First-principles data

HISS run on Ba₂Sr₂AsBiO [Imm2] finished: bulk modulus = 39 GPa